Computed values

compound	symmetry	method	electronic density of states near the Fermi level (within about 0.2 eV) [states/eV per atom]
hexagonal Zr4GaZnC2	P-6m2, hexagonal	HSE03	0.511